Simulation summary

At the PBE0-D3(BJ)//ωB97X-D3(BJ) level, the gas-phase DEA reaction RuF2(CO) + e⁻ → RuF(CO) + F⁻ (remark: not checked against measurements) shows an E_th (thermochemical, 0 K) of 0.96 eV.
According to PBE0-D3(BJ)//ωB97X-D3(BJ), the gas-phase dissociative electron attachment e⁻ + ScOBr → ScBr + O⁻ (remark: not checked against measurements; a ground state's spin is unsure) has an E_th (thermochemical, 0 K) of 5.55 eV.
According to PBE0-D3(BJ)//ωB97X-D3(BJ), the gas-phase dissociative ionization e⁻ + Nb(NtBu) → Nb⁺ + NtBu + 2 e⁻ (remark: not checked against measurements; an atom's spin-orbit lowering may be too small) has an E_th (thermochemical, 0 K) of 11.97 eV.
At the r²SCAN-D4//ωB97X-D3(BJ) level, the gas-phase dissociative ionization e⁻ + SnMe2F2 → SnMeF2⁺ + CH3 + 2 e⁻ (remark: not checked against measurements) shows an E_th (thermochemical, 0 K) of 11.06 eV.
According to CCSD(T)//ωB97X-D3(BJ), the gas-phase dissociative electron attachment e⁻ + Si(O)Me2 → Si(O)Me⁻ + CH3 (remark: not checked against measurements) has an E_th (thermochemical, 0 K) of 1.67 eV.
At the PBE0-D3(BJ)//ωB97X-D3(BJ) level, the gas-phase dissociative electron attachment e⁻ + HfCl3(NEtMe) → HfCl3⁻ + NEtMe (remark: not checked against measurements) shows an E_th (thermochemical, 0 K) of 2.91 eV.
According to B2GP-PLYP-D3(BJ)//ωB97X-D3(BJ), the gas-phase dissociative ionization e⁻ + B(SiMe3)Cl2 → BCl2 + SiMe3⁺ + 2 e⁻ (remark: not checked against measurements) has an E_th (thermochemical, 0 K) of 9.96 eV.
At the PBE0-D3(BJ)//ωB97X-D3(BJ) level, the gas-phase dissociative ionization e⁻ + Me2CO → CH3CO⁺ + CH3 + 2 e⁻ (parent molecule: acetone) shows an E_th (thermochemical, 0 K) of 10.57 eV.
According to ωB97M-V//ωB97X-D3(BJ), the gas-phase dissociative ionization e⁻ + ReMe → Re + CH3⁺ + 2 e⁻ (remark: not checked against measurements) has an E_th (thermochemical, 0 K) of 11.78 eV.
At the PBE0-D3(BJ)//ωB97X-D3(BJ) level, the dissociative attachment of a free electron to Rh(O)H (gas phase, products RhO⁻ and H) (remark: not checked against measurements) shows an E_th (thermochemical, 0 K) of 1.13 eV.
At the r²SCAN-D4//ωB97X-D3(BJ) level, the gas-phase dissociative electron attachment e⁻ + Ta(OMe)5 → Ta(OMe)4⁻ + OCH3 (remark: not checked against measurements) shows an E_th (thermochemical, 0 K) of 3.75 eV.
According to r²SCAN-D4//ωB97X-D3(BJ), the gas-phase dissociative ionization e⁻ + TiCp2Cl → TiCpCl + Cp⁺ + 2 e⁻ (remark: not checked against measurements) has an E_th (thermochemical, 0 K) of 11.81 eV.
According to r²SCAN-D4//ωB97X-D3(BJ), the gas-phase dissociative ionization e⁻ + Pd(CO)4 → Pd(CO)3 + CO⁺ + 2 e⁻ (remark: not checked against measurements) has an E_th (thermochemical, 0 K) of 14.43 eV.
At the B2GP-PLYP-D3(BJ)//ωB97X-D3(BJ) level, the electron-induced fragmentation of a free Fe(C6H6) molecule into a singly charged iron cation, neutral C6H6 and 2 outgoing electrons (remark: not checked against measurements; a ground state's spin is unsure) shows an E_th (thermochemical, 0 K) of 7.98 eV.
At the B2GP-PLYP-D3(BJ)//ωB97X-D3(BJ) level, the gas-phase ion-pair formation e⁻ + SiMe3(CF3) → SiMe2(CF3)⁺ + CH3⁻ + e⁻ (remark: not checked against measurements) shows an E_th (thermochemical, 0 K) of 11.21 eV.
At the B2GP-PLYP-D3(BJ)//ωB97X-D3(BJ) level, the gas-phase dissociative ionization e⁻ + SiH2(py) → SiH(py) + H⁺ + 2 e⁻ (py: pyridine) (remark: not checked against measurements) shows an E_th (thermochemical, 0 K) of 16.65 eV.
According to B2GP-PLYP-D3(BJ)//ωB97X-D3(BJ), the gas-phase dissociative ionization e⁻ + Re(OH)4 → Re(OH)3⁺ + OH + 2 e⁻ (remark: not checked against measurements; a ground state's spin is unsure) has an E_th (thermochemical, 0 K) of 10.94 eV.
According to PBE0-D3(BJ)//ωB97X-D3(BJ), the gas-phase ion-pair formation e⁻ + ZnEt(NH2) → Zn(NH2)⁻ + C2H5⁺ + e⁻ (remark: not checked against measurements) has an E_th (thermochemical, 0 K) of 9.87 eV.
At the B2GP-PLYP-D3(BJ)//ωB97X-D3(BJ) level, the polar dissociation of an isolated SeI4 molecule to SeI3⁺ and I⁻ by electron impact (remark: not checked against measurements) shows an E_th (thermochemical, 0 K) of 5.31 eV.
According to PBE0-D3(BJ)//ωB97X-D3(BJ), the gas-phase dissociative ionization e⁻ + HfCl2(NMe2) → HfCl(NMe2) + Cl⁺ + 2 e⁻ (remark: not checked against measurements; the spin-orbit correction may lower a closed shell slightly too much) has an E_th (thermochemical, 0 K) of 18.33 eV.
At the CCSD(T)//ωB97X-D3(BJ) level, the dissociative attachment of a free electron to MgHCl (gas phase, products MgCl⁻ and H) (remark: not checked against measurements) shows an E_th (thermochemical, 0 K) of 1.36 eV.
At the ωB97M-V//ωB97X-D3(BJ) level, the gas-phase dissociative ionization e⁻ + ZnMe2 → ZnMe + CH3⁺ + 2 e⁻ (remark: not checked against measurements) shows an E_th (thermochemical, 0 K) of 12.92 eV.
At the ωB97M-V//ωB97X-D3(BJ) level, the gas-phase dissociative ionization e⁻ + BF3(NCMe) → BF3⁺ + MeCN + 2 e⁻ (NCMe: acetonitrile) (remark: not checked against measurements; unsure, as CCSD(T) disagrees) shows an E_th (thermochemical, 0 K) of 15.53 eV.
At the B2GP-PLYP-D3(BJ)//ωB97X-D3(BJ) level, the gas-phase dissociative electron attachment e⁻ + CFBr2I → CBr2I + F⁻ (remark: not checked against measurements) shows an E_th (thermochemical, 0 K) of 0.91 eV.